Calculations on CsH2PO3S (Cm) with hybrid DFT (HSE06) yield a formation energy from the elements of -1.62 eV per atom. With DFT (r2SCAN), we obtain for ScGaAl2N4 (P2/m, monoclinic) a formation energy from the elements of -1.29 eV per atom. With vdW-DF-C09, we obtain for TiAu5 (Cmmm, orthorhombic) (remark: doubtful: it includes the strain energy of another functional's geometry) a formation energy from the elements of -0.16 eV per atom. With optB88-vdW, we obtain for W6MoSn (Pm-3, cubic) a formation energy from the elements of 0.29 eV per atom.